Within r2SCAN+rVV10, YSi3O (P-3m1) is found to have a shear modulus of 69 GPa and a Young's modulus of 170 GPa.
Within r2SCAN+U, CuPtO2 (Pmna) (temperature: 300) (remark: without scattering by spins) is found to have a lattice thermal conductivity in its best direction at 300 K by the Boltzmann equation in r2SCAN+U of 56.60 W/(m K), a mean lattice thermal conductivity with one isotope of each element at 300 K by the Boltzmann equation in r2SCAN+U of 52.09 W/(m K), a lattice thermal conductivity along a at 300 K by the Boltzmann equation in r2SCAN+U of 56.60 W/(m K), a lattice thermal conductivity along b at 300 K by the Boltzmann equation in r2SCAN+U of 41.83 W/(m K) and a lattice thermal conductivity along c at 300 K by the Boltzmann equation in r2SCAN+U of 54.48 W/(m K).